Calculated properties

LiTaS3 (space group Pnma) (+3% biaxial strain parallel to (010)) was studied in evGW0@r²SCAN, where its calculated smallest valence-to-conduction band gap at the same k-point equals 2.152 eV. Si5Ge6C (space group P3m1) was studied in SOGGA11-X (remark: doubtful), where its calculated smallest valence-to-conduction band gap at the same k-point equals 0.996 eV. Within r²SCAN0, Ca3Al3Sn2SbO14 (space group P321) is found to have a calculated smallest valence-to-conduction band gap at the same k-point of 5.563 eV. When unstrained Cu2ZnSiS4 (wurtz-stannite, Pmn21) is measured, the smallest direct gap is 3.48 eV (single crystal, E parallel to c, extrapolated to 0 K, piezoreflectance). Within mBJ, orthorhombic Cu2ZnSiS4 (+1.5% uniaxial deformation along [001]) is found to have a calculated smallest valence-to-conduction band gap at the same k-point of 2.083 eV. hexagonal SrNiO3 (space group P63/mmc) (-3% uniaxial deformation along [1-100]) was studied in HISS, where its calculated smallest valence-to-conduction band gap at the same k-point equals 3.747 eV. Within HSE, BaSiP2O8 (space group C2/m) (-1.6% biaxial strain parallel to (001)) is found to have a calculated smallest valence-to-conduction band gap at the same k-point of 7.493 eV, a strain energy per atom of 6.222 meV/atom and a direction-averaged in-plane stress σip (positive for tension) of -4.608 GPa. Within HSEsol+SOC, C8H8I4 (space group P21/c) is found to have a calculated smallest valence-to-conduction band gap at the same k-point of 3.533 eV and a direction-averaged hole mass mh (harmonic mean) of 1.424 m_e. Within HSE06+D3, SnGe2SSe5 (space group Cm) (+2.4% biaxial strain in the (001) plane, other dimensions held) is found to have a calculated smallest valence-to-conduction band gap at the same k-point of 1.291 eV, a strain energy per atom of 14.02 meV/atom and a direction-averaged in-plane stress σip (positive for tension) of 3.496 GPa.